Calculated properties

crystal & space group & case & theory & remark & result \\
\hline
silicon & Fd-3m, no. 227 & Al_i at the core of the undissociated 60° dislocation, Burgers vector 1/2⟨110⟩, line along ⟨110⟩, glide plane (111), core structure: glide set, with a 5/7 ring and its core atoms paired along the line, one defect per 15.4 Å of line & HSE06 on r2SCAN geometries & the same calculation in r2SCAN missed its lab check & binding energy to the dislocation (positive if they attract, charge +1) 1.53 eV \\
GaAs & F-43m & Ge on As's site at the Ga core of the 30° Shockley partial, Burgers vector 1/6⟨112⟩, line along ⟨110⟩, glide plane (111), core structure: glide set, with its core atoms paired along the line, one defect per 16.0 Å of line & r2SCAN & this method missed its lab check in Si; only the best place tried, as it's hardly bound or is repelled; includes the potential of a charged line, which depends on the cell & binding energy to the dislocation (positive if they attract, Fermi level at mid-gap, charge +1 at the core and -1 in the bulk) -0.02 eV \\